Compound & System & Method & Remark & Result \\
\hline
amorphous SiO2 with 4.1 OH per nm² & reaction O-H* + SiH(NMe2)3 → O-SiH(NMe2)2* + HNMe2 (SiH(NMe2)3 = tris(dimethylamino)silane) at a full inhibitor layer of (dimethylamino)trimethylsilane (bound by SiMe3(NMe2) + H* → SiC3H9* + C2H7N; 2.8 per nm²), 1.45 nm² cell & ωB97M-V//r2SCAN+rVV10 & not checked against measurements; one patch of a glass that a learned potential made; the by-product is still bonded; the slab has a lower form & energy of reaction for forming the intermediate from isolated reactants (by-product not yet released) 1.06 eV \\
conversion of adsorbed (CH$_3$)$_3$CN and adsorbed oxygen into adsorbed CH$_3$C(CH$_2$)(CH$_3$)N and adsorbed OH on Mo(110) & - & r2SCAN+rVV10//rev-vdW-DF2 & not checked against measurements & ΔE$_r$ (each adsorbed species calculated separately) 0.85 eV \\
bond scission of adsorbed CHCHCHCHCHCHCHCH that gives CHCHCHCHCHCHCCH* and H* on copper (111) & - & RPBE//rev-vdW-DF2 & not checked against measurements & ΔE$_r$ (each adsorbed species calculated separately) 0.54 eV \\
reaction Ru(acac)* → Ru(CH3C(O)CC(CH3)O)* + H* on Al-terminated RuAl(100) & acac: acetylacetonate & optB88-vdW//rev-vdW-DF2 & this method puts whole depositions too far uphill & ΔE$_r$ (each adsorbed species calculated separately) 0.64 eV \\
amorphous Al2O3 with 7.2 OH per nm² & reaction O-H* + B2H6 → O-B2H5* + H2, 1.11 nm² cell & r2SCAN+rVV10 & not checked against measurements; one patch of a glass that a learned potential made; other bonds change too; the slab has a lower form & energy of the adsorbed products relative to the separated reactants -0.75 eV; energy of the separated products relative to the separated reactants -0.63 eV; E$_{des}$ of the gaseous product 0.12 eV \\
conversion of adsorbed CH$_2$C(O)CHC(CH$_2$)O and adsorbed oxygen into adsorbed CH$_2$C(O)CHC(CH)O and adsorbed OH on Ru(10-11) & - & optB88-vdW//rev-vdW-DF2 & not checked against measurements & ΔE$_r$ (each adsorbed species calculated separately) 0.83 eV \\
the reaction TiHCpCl2* → TiCpCl2* + H* on Al-terminated Al3Ti(110) & - & r2SCAN+rVV10//rev-vdW-DF2 & this method puts whole depositions too far uphill; may include the slab's own magnetism & ΔE$_r$ (each adsorbed species calculated separately) 0.09 eV \\
the reaction AlH3(N(CH3)3)* → AlH2(N(CH3)3)* + H* on Rh(111) & - & r2SCAN+rVV10//rev-vdW-DF2 & this method puts whole depositions too far uphill; the slab's lower magnetic state isn't used & ΔE$_r$ (each adsorbed species calculated separately) -0.08 eV \\
a-Si$_3$N$_4$ surface bearing 4.3 NH$_2$ groups and 4.3 NH groups per nm² & reaction [C3H4F3S]* + MoO2Cl2 → Cl* + [C3H4F3S]MoO2Cl at a full inhibitor layer of CF3C2H4SH (bound by CF3C2H4SH + NH2* → C3H4SF3* + NH3; 3.4 per nm²), less one molecule per cell,, 1.16 nm² supercell & optB88-vdW//r2SCAN+rVV10 & not checked against measurements; its edge-sharing tetrahedra may be unusually reactive; one patch of a glass that a learned potential made; the by-product is still bonded; the reference layer relaxed to a lower form; the slab has a lower form & energy of reaction for forming the intermediate from isolated reactants (by-product not yet released) 0.57 eV \\
mono-Cl-terminated Si(100)-(2×1) (one Cl bonded to each dimer atom) & etch step (*Si)2(*SiCl)Si• + F2(g) → (*Si)2(*SiCl)SiF + F(g) (the dangling bond taking F from F2), 1.18 nm² surface cell & HSE06-D3(BJ)//r2SCAN+rVV10 with a CCSD(T) cluster correction & not checked against measurements; other bonds change too & net reaction energy including product desorption, relative to the separated reactants -4.22 eV \\
bond scission of adsorbed SiHCl$_3$ that gives SiHCl$_2$* and Cl* on tungsten (110) & - & r2SCAN+rVV10//rev-vdW-DF2 & not checked against measurements & ΔE$_r$ (each adsorbed species calculated separately) -3.08 eV \\
amorphous Si$_{28}$B$_{24}$N$_{54}$C$_8$H$_{10}$ cell representing SiBCN with 8 at.% H & reaction B-C + H2O → B-OH + H-C of one molecule with one B-C bond, one representative reaction site, r(B–C) = 1.55 Å, first shell of attacked B: 2 N + 1 C, of leaving C: 2 B + 2 Si, at 99°, 111° and 118° from the C–B bond & r2SCAN+rVV10 & this method missed its lab check on reaction energies; the glass is a bond-switching model; this glass's gap and easiest reactions may be those of defects & Δ$_r$E relative to the infinitely separated molecule and glass, negative if exoergic -0.21 eV \\
reaction of adsorbed cyclopentadienyl to give adsorbed CHCHCHCHCH on the (111) surface of iridium & - & rev-vdW-DF2 & not checked against measurements & ΔE$_r$ (each adsorbed species calculated separately) 0.11 eV \\
dissociation of adsorbed SiCl$_2$I into adsorbed SiClI and Cl on the Ni/Si-terminated NiSi(111) surface & - & r2SCAN+rVV10//rev-vdW-DF2 & not checked against measurements; the surface itself rearranges; a bond is so stretched that an adsorbate may be little more than its pieces & ΔE$_r$ (each adsorbed species calculated separately) -0.97 eV \\
adsorbate-free m-HfO$_2$(-111) & etch step NF3(g) → F (on 1 Hf) + NF2 (on 1 Hf) (NF3 breaking its N-F bond), 1.31 nm² surface cell & RPBE//r2SCAN+rVV10 & not checked against measurements; its electronic state is in doubt & reaction energy ΔE$_r$ from the isolated reactants to the product 0.02 eV \\